Crystal, Space group, System, Method, Remark, Result
m-hafnium(IV) oxide, -, "complex formed by interstitial N and interstitial N (N(i)–N(i)), charge 0, atom: N with 1 N at 1.14 Å and 3 Hf at 2.26 to 2.88 Å, part of the defect", PBEsol ΔSCF on r2SCAN geometries, such values missed their lab check, N 1s core-level binding energy shift relative to substitutional N on the O site in charge state -1 5.01 eV
α-cristobalite SiO2(101) with 4.9 single silanols per nm², -, "N atom (in a molecule with no bond to the surface; bonded to 2 C and Si; accepting an H bond from O) of intact adsorbed SiH3(NiPr2), coverage 0.61 per nm²", r2SCAN ΔSCF on r2SCAN+rVV10 geometries, not checked against measurements, chemical shift of the nitrogen 1s binding energy relative to nitrogen bound to 2 C and Si in SiH3(NiPr2) vapour 0.48 eV; initial-state part of the N 1s shift (relative to N bonded to 2 C and Si in gaseous SiH3(NiPr2)) 1.23 eV; final-state (screening) part of the N 1s shift (relative to N bonded to 2 C and Si in gaseous SiH3(NiPr2)) -0.75 eV
wurtzite GaN, P63mc, "P on N's site next to a vacancy of N, charge -1, atom: N with 4 Ga at 1.89 to 1.99 Å, 3.4 Å from the defect", PBEsol ΔSCF on r2SCAN geometries, such values missed their lab check, N 1s core-level shift (CLS) referenced to the ideal bulk crystal -0.81 eV
β-Si3N4(0001) surface with 6.0 NH2 and 6.0 NH groups per nm², -, "N atom (in C6H18HfN3; bonded to 2 C and Hf; accepting an H bond from N; one of 3 alike) of the adsorbed product of the step N-H* + HfCp(NMe2)3 → N-Hf(NMe2)3* + CpH, coverage 0.67 per nm²", r2SCAN ΔSCF on r2SCAN+rVV10 geometries, not checked against measurements; the product may have lower forms, N 1s core-level shift (CLS) from the N site with 2 C and one Hf as bonded neighbors in gas-phase Hf(C5H5)(NMe2)3 -1.65 eV; initial-state contribution to the N 1s core-level shift relative to N bonded to 2 C and Hf in gas-phase HfCp(NMe2)3 -0.88 eV; final-state term of ΔEB(N 1s) relative to N bonded to 2 C and Hf in gaseous Hf(C5H5)(NMe2)3 -0.77 eV